Simulation summary

compound & space group & case & theory & remark & result \\
\hline
Nb(110) substrate with a pseudomorphic Os coating & - & 2 ML thick & r²SCAN+rVV10 & a stack has a lower form in a 2×2 cell & Φ 5.02 eV; minimum interatomic distance between the first monolayer and substrate Nb 2.67 Å; Bader charge q per atom, first atomic layer -0.38 e; size of the outermost atomic layer's Hirshfeld spin moment, per atom 0.00 μB; d-band center of the top layer relative to the Fermi level -1.56 eV \\
the gas-phase dissociation InMe3(C2H4) → InMe2(C2H4) + CH3 & - & - & CCSD(T)//ωB97X-D3(BJ) & not checked against measurements & ΔE$_{diss}$(0 K) 2.74 eV \\
H-covered InP(001)-2×2 & - & neutral Zn atom on In's site, one H on each dimer, 1.39 nm² cell & RPBE//r²SCAN+rVV10 & r2SCAN+rVV10 missed its lab check; a carrier lies partly on the slab's underside & segregation energy from the tenth atomic layer to the second atomic layer (negative if favourable) -0.19 eV; segregation energy from the tenth atomic layer to the fourth atomic layer (negative if favourable) -0.21 eV; segregation energy from the tenth atomic layer to the sixth atomic layer (negative if favourable) -0.07 eV; segregation energy from the tenth atomic layer to the eighth atomic layer (negative if favourable) -0.04 eV \\
elementary step Mo(CH$_3$)Cl$_4$* + * → MoCl$_4$* + CH$_3$* on Mo(321) & - & - & RPBE//rev-vdW-DF2 & this method puts whole depositions too far uphill & ΔE$_r$ (each adsorbed species calculated separately) -0.94 eV \\
reaction in which H$_2$O$_2$ oxidizes the Si-Si bond of the silicon model cluster SiF$_3$-SiH$_3$ in water & - & 3 additional explicit water molecules, 1 M etchant, stepwise oxidation & PBE0-D3(BJ)/SMD//B3LYP-D4 & this method missed its lab check; the change with temperature is unreliable & common logarithm of the transition-state theory (TST) rate per bond per second in 1 molar etchant at 80 °C 4.2 \\
low-density amorphous structure of InGaZnO$_4$ at 5.53 grams per cubic centimetre & - & Zn atom (bonded to 5 O; to 4 O without the defect; 2.61 Å from the defect) at interstitial H (charge +1; as a hydroxyl; nearest metals Zn at 2.6 Å, In at 2.7 Å, In at 2.8 Å, Ga at 3.2 Å and Ga at 3.2 Å) & r2SCAN & not checked against measurements; a learned potential made the glass; includes a lasting rearrangement of the glass; without the cell's charged background, about 0.2 eV higher per unit of positive charge; with the core hole its sign may differ & Zn 1s binding energy shift in the initial-state approximation, relative to the Zn mean in the pristine film -0.12 eV; initial-state Zn 1s core-level binding energy shift relative to the same atom in the defect-free structure 0.25 eV \\
HfZrO4 & P-1 & Ti on Hf's site, an ordered alloy & HSE06 & this method missed its lab check on levels & ZPL energy for hole capture by the -1 charge state 3.74 eV; relaxation energy for hole capture in charge state -1 0.99 eV; average phonon energy ⟨ħω⟩ for hole trapping at a defect of charge -1 74 meV; Huang–Rhys factor S (lower bound, hole capture, q = -1) 13.5; classical barrier ΔE$_b$ for non-radiative hole capture in the -1 charge state 1.89 eV; photoluminescence peak energy for radiative recombination of a valence-band hole with the defect in charge state -1 2.74 eV \\
amorphous InGaZnO_x (In/Ga/Zn molar ratio 1/2/1) & - & O atom (bonded to 1 In and 2 Ga; 3.83 Å from the defect) at an O vacancy holding one H (charge -1; as H on metal; the missing O was bonded to 2 In and 1 Ga; nearest metals Ga at 1.6 Å, In at 1.9 Å, In at 2.3 Å, In at 3.2 Å and Zn at 3.3 Å) & HSE06 on r²SCAN geometries & such values missed their lab check; a learned potential made the glass; metals trap two of the electrons, and in HSE06 such forms are almost never as stable as charge +1 & ¹⁷O QCC (C_Q) 5.98 MHz \\